DFT results

Formula & Space group & Case & Method & Average volume per atom [A^3/atom] \\
\hline
CS$_{2}$ (carbon bisulfide) & Pa$\bar{3}$, #205 & (001)-plane biaxial strain: +1.6% & SevenNet-l3i5+D3(BJ) (machine-learned potential) & 26 \\